DFT results

At the PET-OMat-S (machine-learned potential) level, ordered Cd<sub>0.25</sub>Mg<sub>0.5</sub>Zn<sub>0.25</sub>Te in Pmm2, orthorhombic shows a Voigt–Reuss–Hill shear modulus of 14.30 GPa, a Hill-averaged Young's modulus of 37.84 GPa, a ν<sub>VRH</sub> of 0.324, a v<sub>L</sub> (polycrystal) of 3.474 km s⁻¹, a S-wave velocity of the polycrystalline material of 1.774 km s⁻¹ and a Debye characteristic temperature from elastic data of 183.3 K.